Computed values

Calculations on orthorhombic BiO<sub>4</sub>Sc (Cmmm, orthorhombic) (temperature: 300) with Boltzmann equation in r2SCAN yield an avg. lattice thermal conductivity (LTC) at 300 K with the r2SCAN meta-GGA of 22.8 W/(m·K). With Boltzmann equation in r2SCAN, we obtain for monoclinic ordered Hf<sub>0.5</sub>Ti<sub>0.5</sub>O<sub>2</sub> (P2<sub>1</sub>/c, monoclinic) (temperature: 300) an avg. lattice thermal conductivity (LTC) at 300 K with the r2SCAN meta-GGA of 4.67 W/(m·K), a lowest directional κ<sub>L</sub> at 300 K (r2SCAN, phonon BTE) of 3.77 W/(m·K), a highest-to-lowest directional ratio of lattice thermal conductivity κ<sub>l</sub> at 300 K obtained by solving the BTE with r2SCAN force constants of 1.40, a mean relative phonon linewidth at 300 K (r2SCAN) of 2.0 % and a Wigner coherence term as a fraction of the total lattice thermal conductivity at 300 K (r2SCAN, Boltzmann transport) of 12 %. Measurements on In2Se3 (α1, hexagonal) find a thermal conductivity of 1.05 W/(m K) (300 K, lattice part). Calculations on monoclinic diindium triselenide (In<sub>2</sub>Se<sub>3</sub>) (C2/m, monoclinic) (temperature: 300) with Boltzmann equation in r2SCAN yield an avg. lattice thermal conductivity (LTC) at 300 K with the r2SCAN meta-GGA of 1.02 W/(m·K). Calculations on rhombohedral lanthanum gallium oxide (temperature: 300) with Boltzmann equation in r2SCAN yield an avg. lattice thermal conductivity (LTC) at 300 K with the r2SCAN meta-GGA of 3.5 W/(m·K).